DFT results

| Formula | Space group | Case | Method | Result | experiment |
|---|---|---|---|---|---|
| O$_{6}$TiZr$_{2}$ | No. 136 | - | r2SCAN meta-GGA | compression modulus 220 GPa | - |
| cubic N$_{4}$Zr$_{3}$ (100) | - | - | r2SCAN meta-GGA | non-dissociative CH$_{4}$ adsorption energy with the r2SCAN functional -0.30 eV | - |
| ordered Ge$_{0.125}$Si$_{0.875}$O$_{2}$ | No. 152 | - | r2SCAN meta-GGA | shear modulus 41 GPa; elastic modulus 92 GPa | - |
| Hf$_{3}$O$_{20}$Sn$_{7}$ (100) | No. 10 | - | r2SCAN meta-GGA | surface energy σ 1.5 J/m^2 | - |
| BiSe | No. 160 | - | DFT-LDA | D$_{calc}$ 8.62 g/cm³; energy relative to the most stable decomposition products 42 meV/atom; DOS at the Fermi level 0.33 per eV per atom | BiSe (P-3m1): density = 7.98 g/cm³ |
| Co2O3 | R-3c | - | r2SCAN+U | compression modulus 276 GPa | - |
| O$_{4}$TiV | No. 12 | - | r2SCAN+U | atomic volume 10 A^3/atom | - |
| CaGa$_{3}$Si | No. 107 | H$_\text{i}$ | r2SCAN meta-GGA | total magnetic moment of the cell with one extra H atom relative to the pristine cell 0.00 μ_B | - |
| Cs$_{3}$PtRbTe | No. 31 | - | r2SCAN+rVV10 | net magnetization 0.0 μB/atom | - |
| AsLa$_{2}$O$_{2}$SbZn$_{2}$ | No. 99 | - | HSE06 hybrid DFT | computed lowest direct bandgap 0.90 eV; computed E$_{g}$^SOC 0.70 eV; D$_{calc}$ 6.52 g/cm³; energy relative to the most stable decomposition products 7 meV/atom | - |
| BiO$_{3}$Ra (310) | No. 221 | - | r2SCAN+rVV10 | surface energy σ 0.9 J/m^2 | - |
| Li$_{5}$Nb$_{8}$O$_{16}$ | No. 164 | - | r2SCAN meta-GGA | ΔH$_{f}$ -2.6 eV/atom | - |